{"formula": "c-Si", "case": "tungsten substitutional, neutral, 2 unpaired electrons", "xc": "r2SCAN + T-matrix and Boltzmann transport", "remark": "this method missed its lab check; leaves out scattering by the defect's spin or reorientation", "critical defect concentration for a 10% drop in κ_L at room temperature [per cm³]": 1.6e+18, "critical defect concentration for a 50% drop in κ_L at room temperature [per cm³]": 3.8e+19}
{"formula": "diamond (C)", "case": "silicon in an interstitial position, neutral, 2 unpaired electrons", "xc": "r2SCAN + T-matrix and Boltzmann transport", "remark": "this method missed its lab check; leaves out scattering by the defect's spin or reorientation", "critical defect concentration for a 10% drop in κ_L at room temperature [per cm³]": 1.1e+18, "critical defect concentration for a 50% drop in κ_L at room temperature [per cm³]": 1.6e+19}
{"formula": "monoclinic HfO₂", "sg": "P2₁/c", "case": "silicon replacing hafnium, neutral, Si relaxed off the site, averaged over directions", "xc": "PBEsol (partly with r2SCAN force constants) + T-matrix and Boltzmann transport", "remark": "the same calculation in r2SCAN missed its lab check; the host's anharmonic force constants fit less well than usual; rough, as an atom is too loosely held to be harmonic", "critical defect concentration for a 10% drop in κ_L at room temperature [per cm³]": 7.6e+18, "critical defect concentration for a 50% drop in κ_L at room temperature [per cm³]": 1.4e+20}
{"formula": "rhombohedral GaInZnO₄", "sg": "R3m", "case": "cobalt replacing gallium, ordered model, neutral, 2 unpaired electrons, averaged over directions", "xc": "HSE06 (partly with r2SCAN force constants) + T-matrix and Boltzmann transport", "remark": "the same calculation in r2SCAN missed its lab check; leaves out scattering by the defect's spin or reorientation; the real, disordered material conducts heat much less well", "critical defect concentration for a 10% drop in κ_L at room temperature [per cm³]": 8.1e+20}
{"formula": "3C-SiC", "case": "iodine replacing carbon, charge +3, no free-carrier scattering", "xc": "r2SCAN + T-matrix and Boltzmann transport", "remark": "this method missed its lab check on dopants that give free carriers; the defect's scattering is probably a little low; may not be converged in the phonon mesh", "critical defect concentration for a 10% drop in κ_L at room temperature [per cm³]": 1.5e+18, "critical defect concentration for a 50% drop in κ_L at room temperature [per cm³]": 3.8e+19}
{"formula": "α-Al₂O₃", "case": "nickel replacing aluminum, charge +1, no free-carrier scattering, averaged over directions", "xc": "PBEsol (partly with r2SCAN force constants) + T-matrix and Boltzmann transport", "remark": "the same calculation in r2SCAN missed its lab check on dopants that give free carriers; the defect's scattering is probably a little low", "critical defect concentration for a 10% drop in κ_L at room temperature [per cm³]": 1.1e+20}
{"formula": "wurtzite AlN", "sg": "P63mc", "case": "vacancy on N's site, charge +3, no free-carrier scattering, averaged over directions", "xc": "HSE06 (partly with r2SCAN force constants) + T-matrix and Boltzmann transport", "remark": "the same calculation in r2SCAN missed its lab check on dopants that give free carriers; the defect's scattering is probably a little low; a lower structure may have been missed; this charge state may not be the stable one", "critical defect concentration for a 10% drop in κ_L at room temperature [per cm³]": 4.2e+18, "critical defect concentration for a 50% drop in κ_L at room temperature [per cm³]": 6.1e+19}
{"formula": "bixbyite In₂O₃", "sg": "Ia3̄", "case": "gallium replacing indium, S6-symmetric In site, neutral", "xc": "HSE06 (partly with r2SCAN force constants) + T-matrix and Boltzmann transport", "remark": "the same calculation in r2SCAN missed its lab check", "critical defect concentration for a 10% drop in κ_L at room temperature [per cm³]": 5.2e+20}
{"formula": "cubic BAs", "sg": "F4̄3m", "case": "tin replacing boron, charge +1, no free-carrier scattering", "xc": "PBEsol (partly with r2SCAN force constants) + T-matrix and Boltzmann transport", "remark": "the same calculation in r2SCAN missed its lab check on dopants that give free carriers; from a small supercell, whose images affect the defect strongly", "critical defect concentration for a 10% drop in κ_L at room temperature [per cm³]": 6.2e+17, "critical defect concentration for a 50% drop in κ_L at room temperature [per cm³]": 6.8e+18}
{"formula": "zinc-blende GeSi", "case": "niobium replacing silicon, ordered model, charge -1, 2 unpaired electrons, no free-carrier scattering", "xc": "HSE06 (partly with r2SCAN force constants) + T-matrix and Boltzmann transport", "remark": "the same calculation in r2SCAN missed its lab check on dopants that give free carriers; leaves out scattering by the defect's spin or reorientation; from a small supercell, whose images affect the defect strongly; the real, disordered material conducts heat much less well", "critical defect concentration for a 10% drop in κ_L at room temperature [per cm³]": 1.2e+18, "critical defect concentration for a 50% drop in κ_L at room temperature [per cm³]": 2.8e+19}
{"formula": "zinc-blende InP", "case": "gadolinium replacing indium, neutral", "xc": "HSE06 (partly with r2SCAN force constants) + T-matrix and Boltzmann transport", "remark": "the same calculation in r2SCAN missed its lab check", "critical defect concentration for a 10% drop in κ_L at room temperature [per cm³]": 1.3e+18, "critical defect concentration for a 50% drop in κ_L at room temperature [per cm³]": 3.4e+19}
{"formula": "diamond-cubic Ge", "sg": "Fd3̄m", "case": "sulfur substitutional, charge +1, 1 unpaired electron, no free-carrier scattering", "xc": "HSE06 (partly with r2SCAN force constants) + T-matrix and Boltzmann transport", "remark": "the same calculation in r2SCAN missed its lab check on dopants that give free carriers; leaves out scattering by the defect's spin or reorientation; from a small supercell, whose images affect the defect strongly", "critical defect concentration for a 10% drop in κ_L at room temperature [per cm³]": 5.9e+18, "critical defect concentration for a 50% drop in κ_L at room temperature [per cm³]": 1e+20}
{"formula": "zinc-blende GaAs", "case": "silicon in an interstitial position, charge +2, no free-carrier scattering", "xc": "HSE06 (partly with r2SCAN force constants) + T-matrix and Boltzmann transport", "remark": "the same calculation in r2SCAN missed its lab check on dopants that give free carriers; the defect's scattering is probably a little low; from a small supercell, whose images affect the defect strongly", "critical defect concentration for a 10% drop in κ_L at room temperature [per cm³]": 1.2e+19, "critical defect concentration for a 50% drop in κ_L at room temperature [per cm³]": 2.6e+20}
{"formula": "beta-Ga2O3", "sg": "C2/m", "case": "H on O's site, threefold (two tetrahedral Ga neighbors) O site, charge +1, no free-carrier scattering, averaged over directions", "xc": "PBEsol (partly with r2SCAN force constants) + T-matrix and Boltzmann transport", "remark": "the same calculation in r2SCAN missed its lab check on dopants that give free carriers; the defect's scattering is probably a little low", "critical defect concentration for a 10% drop in κ_L at room temperature [per cm³]": 1.1e+20}
{"formula": "zinc-blende BP", "sg": "F-43m", "case": "Sn on B's site, charge +1, no free-carrier scattering", "xc": "r2SCAN + T-matrix and Boltzmann transport", "remark": "this method missed its lab check on dopants that give free carriers", "critical defect concentration for a 10% drop in κ_L at room temperature [per cm³]": 9.7e+17, "critical defect concentration for a 50% drop in κ_L at room temperature [per cm³]": 2.7e+19}
{"formula": "zinc-blende GaSb", "sg": "F-43m", "case": "Si on Sb's site, charge -1, no free-carrier scattering", "xc": "PBEsol (partly with r2SCAN force constants) + T-matrix and Boltzmann transport", "remark": "the same calculation in r2SCAN missed its lab check on dopants that give free carriers; the defect's scattering is probably a little low; the host's gap nearly or wholly closes in this functional", "critical defect concentration for a 10% drop in κ_L at room temperature [per cm³]": 2.8e+19, "critical defect concentration for a 50% drop in κ_L at room temperature [per cm³]": 3.8e+20}
{"formula": "zinc-blende AlAs", "sg": "F-43m", "case": "vacancy on As's site, charge +3, no free-carrier scattering", "xc": "r2SCAN + T-matrix and Boltzmann transport", "remark": "this method missed its lab check on dopants that give free carriers; the defect's scattering is probably a little low; a lower structure may have been missed; this charge state may not be the stable one", "critical defect concentration for a 10% drop in κ_L at room temperature [per cm³]": 1.4e+18, "critical defect concentration for a 50% drop in κ_L at room temperature [per cm³]": 1.7e+19}
{"formula": "cubic GaP", "case": "oxygen replacing phosphorus, charge +1, no free-carrier scattering", "xc": "PBEsol (partly with r2SCAN force constants) + T-matrix and Boltzmann transport", "remark": "the same calculation in r2SCAN missed its lab check on dopants that give free carriers; the defect's scattering is probably a little low; rough, as an atom is too loosely held to be harmonic", "critical defect concentration for a 10% drop in κ_L at room temperature [per cm³]": 1.3e+18, "critical defect concentration for a 50% drop in κ_L at room temperature [per cm³]": 2.9e+19}
{"formula": "rock-salt MgO", "case": "rhodium replacing magnesium, charge +1, no free-carrier scattering", "xc": "PBEsol (partly with r2SCAN force constants) + T-matrix and Boltzmann transport", "remark": "the same calculation in r2SCAN missed its lab check on dopants that give free carriers; the defect's scattering is probably a little low", "critical defect concentration for a 10% drop in κ_L at room temperature [per cm³]": 3.1e+19, "critical defect concentration for a 50% drop in κ_L at room temperature [per cm³]": 4.8e+20}
{"formula": "wurtzite ZnO", "case": "hydrogen in an interstitial position, charge +1, no free-carrier scattering, averaged over directions", "xc": "r2SCAN + T-matrix and Boltzmann transport", "remark": "this method missed its lab check on dopants that give free carriers; the defect's scattering is probably a little low; rough, as an atom is too loosely held to be harmonic", "critical defect concentration for a 10% drop in κ_L at room temperature [per cm³]": 8.1e+18, "critical defect concentration for a 50% drop in κ_L at room temperature [per cm³]": 1.7e+20}
{"formula": "zinc-blende InAs", "sg": "F4̄3m", "case": "germanium replacing indium, charge +1, no free-carrier scattering", "xc": "HSE06 (partly with r2SCAN force constants) + T-matrix and Boltzmann transport", "remark": "the same calculation in r2SCAN missed its lab check on dopants that give free carriers; the defect's scattering is probably a little low", "critical defect concentration for a 10% drop in κ_L at room temperature [per cm³]": 3.6e+19, "critical defect concentration for a 50% drop in κ_L at room temperature [per cm³]": 6.7e+20}
{"formula": "wurtzite GaN", "sg": "P63mc", "case": "Mg on Ga's site, charge -1, no free-carrier scattering, averaged over directions", "xc": "r2SCAN + T-matrix and Boltzmann transport", "remark": "this method missed its lab check on dopants that give free carriers; the defect's scattering is probably a little low", "critical defect concentration for a 10% drop in κ_L at room temperature [per cm³]": 1.7e+19, "critical defect concentration for a 50% drop in κ_L at room temperature [per cm³]": 3.1e+20}
{"formula": "BN", "sg": "F-43m", "case": "Ta on B's site, charge +2, no free-carrier scattering", "xc": "r2SCAN + T-matrix and Boltzmann transport", "remark": "this method missed its lab check on dopants that give free carriers; the defect's scattering is probably a little low", "critical defect concentration for a 10% drop in κ_L at room temperature [per cm³]": 2.3e+18, "critical defect concentration for a 50% drop in κ_L at room temperature [per cm³]": 3.4e+19}
{"formula": "wurtzite BeO", "sg": "P63mc", "case": "P on O's site, charge -1, no free-carrier scattering, averaged over directions", "xc": "PBEsol (partly with r2SCAN force constants) + T-matrix and Boltzmann transport", "remark": "the same calculation in r2SCAN missed its lab check on dopants that give free carriers; the defect's scattering is probably a little low; the change in the bonds probably reaches beyond the atoms calculated", "critical defect concentration for a 10% drop in κ_L at room temperature [per cm³]": 7.2e+18, "critical defect concentration for a 50% drop in κ_L at room temperature [per cm³]": 9.2e+19}
{"formula": "β-Si₃N₄", "case": "carbon replacing nitrogen, 2c (on the threefold axis) N site, neutral, 1 unpaired electron, averaged over directions", "xc": "r2SCAN + T-matrix and Boltzmann transport", "remark": "this method missed its lab check; leaves out scattering by the defect's spin or reorientation; this method makes the pure crystal's conductivity far too high; a defect's relative effect may be much too large", "critical defect concentration for a 10% drop in κ_L at room temperature [per cm³]": 7.7e+19}